With GAM, we obtain for Ni₇Sn intermetallic [Fm-3m] a density of states within about 0.2 eV of the Fermi level of 1.415 states/eV per atom, a spin polarisation near the Fermi level of -70.04 % and a largest spin moment on one atom of 0.735 μB. Calculations on HfTi3C3Si [R3m] (+1% uniaxial strain along [0001]) with SOGGA yield a density of states within about 0.2 eV of the Fermi level of 0.310 states/eV per atom. With DFT-r2SCAN, we obtain for molybdenum arsenide (MoAs₂) [Cmc2₁] (at a pressure of 12 GPa) a density of states within about 0.2 eV of the Fermi level of 0.155 states/eV per atom. Calculations on MoCo₂Ti intermetallic [I4/mmm] (at a pressure of 10 GPa) with MS0 yield a density of states within about 0.2 eV of the Fermi level of 1.058 states/eV per atom and a mean Fermi velocity of 3.520 10⁵ m/s. Calculations on FeRu₄In₅ intermetallic [P4/mmm] with DFT-PBEsol yield a density of states within about 0.2 eV of the Fermi level of 1.116 states/eV per atom, a spin polarisation near the Fermi level of -27.51 % and a largest spin moment on one atom of 2.178 μB. With DFT (LDA), we obtain for vanadium rhenium sulfide (V₂ReS₆) [Cm] (+1.5% uniaxial strain parallel to [010]) a density of states within about 0.2 eV of the Fermi level of 0.427 states/eV per atom. With DFT-r2SCAN, we obtain for As₃Se₂S₂ [C2/m] a density of states within about 0.2 eV of the Fermi level of 0.284 states/eV per atom. Calculations on UNi₄Al intermetallic [F-43m] ((001) in-plane biaxial strain of +1%) with DFT-r2SCAN yield a density of states within about 0.2 eV of the Fermi level of 1.247 states/eV per atom, an energy relative to the unstrained cell of 1.775 meV/atom and a mean in-plane stress, positive in tension of 2.086 GPa.